DFT results

r2SCAN predicts that CoTa2 (I4/mcm) has a density of states within about 0.4 eV of the Fermi level of 0.889 states/eV per atom.

rev-vdW-DF2 predicts that neutral V_S (site 6 of 6) in S6ScTa (Pm) (32-atom supercell) (remark: doubtful: the moment doesn't fit the electron count, so bands are partly filled on this k-mesh) has a net spin moment of the cell of 1.175 μB and a largest spin moment on one atom of 0.143 μB.

PBE gives the (110) surface of FeMn (P4/mmm) (d_slab = 6.9 Å) (remark: doubtful) a work function of 4.72 eV.

PBE gives Cd4TeSe3 (P-43m) a bulk modulus of 43 GPa.

PBE+D3(BJ) gives Sb_Te in BiClTe (P6_3mc) (ε_biaxial = +4.5%, strain plane (0001) in the ordered-cell basis, Sb doping level 25%) a lattice constant a of 4.435 Å, a lattice constant c of 11.51 Å, a mean distance from the doped site to its 3 nearest neighbours of 2.972 Å and a change in volume per atom of -1.103 %.

r²SCAN+D3(BJ) gives Bi_Te (site 3 of 8) in Mo3Te8Ti (Pm) (x_Bi = 12.5%) a lattice constant a of 6.424 Å, a lattice constant b of 3.472 Å, a lattice constant c of 13.72 Å, a mean distance from the doped site to its 3 nearest neighbours of 2.913 Å and a change in volume per atom of 0.789 %.

PBEsol predicts that neutral Ti_i in O4TiZr (Pmc2_1) (24-atom host supercell, chemical potentials taken from the elemental phases) has a formation energy of 0.27 eV.

MACE-MPA-0 (machine-learned potential) gives Al4As3GaSb2 (R3m) (remark: without LO-TO splitting) a highest zone-center phonon of 343 cm-1.

PBEsol gives neutral V_Br in AgBr6Cs2Y (Fm-3m) (30-atom supercell) a net spin moment of the cell of 1 μB and a largest spin moment on one atom of 0.225 μB.

vdW-DF2 gives an atomically thin sheet of SSeTi (P3m1) (3L) a density of states within about 0.2 eV of the Fermi level of 0.215 states/eV per atom.

PBE+D3(BJ) predicts that an atomically thin sheet of SSe5Sn2Ti (Cm) (number of layers: 1) has a cleavage energy of 0.38 J/m2.

AM05 gives RhGe (Pnma) a density of states within about 0.2 eV of the Fermi level of 0.492 states/eV per atom.

PW91 gives As substituting for Si (site 2 of 2) in TaTi3Si4 (Pmmm) (25% As) a density of states within about 0.4 eV of the Fermi level of 0.561 states/eV per atom.

MACE-MPA-0 (machine-learned potential) gives HfO8Ti2Zr (I-4) a formation energy of -3.39 eV/atom.

MACE-MPA-0 (machine-learned potential) gives CoCuMn2Sb2 (P-4m2) a volume of 17.7 Å³/atom.

PW91 gives Ag_Mg in GeMgO6SnZn (R3) (1 of 4 replaced) (remark: doubtful: it includes the strain energy of another functional's geometry) a substitution energy of 6.72 eV.

PBEsol predicts that P_Se (next to 2 Mo and 1 W) in a sheet of MoSe4W (1 of 24 replaced) (remark: doubtful) has a substitution energy of 1.46 eV.

PET-MAD-S 1.6 (machine-learned potential) predicts that CGe2Si4Sn (Pm) has an elastic Debye temperature of 431.8 K.

r²SCAN+D3(BJ) predicts that an atomically thin sheet of BiSbSe3 (R3m) (3L) (remark: doubtful) has an electron affinity of 4.91 eV.

PBEsol predicts that the (11-20) surface of LiGaS2 (P3m1) (7.6 Å film) has a mean distance to the nearest neighbour of 2.252 Å, a distance between the film's outermost nuclei of 6.622 Å and a shortest distance between two atoms of 2.141 Å.

PET-OMat-S (machine-learned potential) gives S substituting for N in Sc3NTe3 (P-62m) (1 in 4) a substitution energy of 0.60 eV.

HSE06 gives the (010) surface of alpha-O5V2 (Pmmn) (d_slab = 5.8 Å) a calculated band gap of 2.84 eV. Measurements on bulk O5V2 (Pmmn) find a band gap of 2.2 eV (indirect).

Stillinger-Weber (force field) predicts that CdHg3Te4 (P-43m) has a volume of 33.8 Å³/atom.

LDA predicts that neutral Br_i in Bi4BrCl3O4 (Amm2) (24-atom host supercell, chemical potentials taken from the elemental phases) (remark: doubtful: it includes the strain energy of another functional's geometry) has a formation energy of 0.81 eV.

PBEsol predicts that the (110) surface of fcc Ni (d_slab = 3.7 Å) has a density of states within about 0.2 eV of the Fermi level of 1.834 states/eV per atom, a spin polarisation near the Fermi level of -82.97 % and a largest spin moment on one atom of 0.833 μB.

r2SCAN predicts that the (100) surface of C6Ti5W (C2/m) (d_slab = 12.8 Å) has a surface energy of 1.78 J/m2.

PBEsol gives CuAu-ordered GaInSb2 a lattice constant a of 4.459 Å, a lattice constant c of 6.349 Å, a density of 5.631 g/cm³, a mean distance to the nearest neighbour of 2.707 Å and a mean distance from Sb to its 4 nearest neighbours of 2.738 Å.

vdW-DF-cx predicts that the (010) surface of monoclinic O4WZn (d_slab = 17.5 Å) has a surface energy of 0.66 J/m2.

MACE-MPA-0 (machine-learned potential) predicts that neutral Sb_In in AlAsInSb (P3m1) (36-atom host supercell, chemical potentials taken from the elemental phases) has a formation energy of 1.19 eV.

PW91 predicts that the (010) surface of CGe4PbSi3Sn (Cm) (d_slab = 5.8 Å) (remark: doubtful: it includes the strain energy of another functional's geometry) has a surface energy of 0.63 J/m2.

PBE gives the (10-11) surface of CoAl4 (R-3m) (7.3 Å film) a surface energy of 1.08 J/m2.

MACE-MPA-0 (machine-learned potential) gives P substituting for Si (site 2 of 4) in Si (P-1) (1 in 32) a substitution energy of 0.03 eV.